Computed values

| Crystal | Space group | System | Theory | Result |
|---|---|---|---|---|
| trigonal YOF | - | iron-for-yttrium substitution (FeY) | DFT-r2SCAN | Bader charge of the Fe atom in charge state +3 1.92 e; Bader charge of the Fe atom in charge state +2 1.89 e; Bader charge of the Fe atom in charge state +1 1.84 e; Bader charge of the Fe atom in charge state 0 1.78 e; Bader charge of the Fe atom in charge state -1 1.40 e; Bader charge of the Fe atom in charge state -2 0.84 e |
| ordered In₀.₂₅Al₀.₇₅As | P-43m | iron-for-aluminum substitution (FeAl), an ordered alloy | DFT-r2SCAN | Bader charge of the Fe atom in charge state 0 0.88 e; Bader charge of the Fe atom in charge state -1 0.76 e |